| Crystal | System | Method | Remark | Fermi level above the conduction band edge [eV] |
|---|---|---|---|---|
| rutile GeO2 (P42/mnm) with Cl on 3.12% of the O sites (2.2×10²¹ cm⁻³) | periodic array of neutral dopants, at the undoped r2SCAN lattice, no spin-orbit coupling | LAK on r²SCAN geometries | not checked against measurements | 1.454 |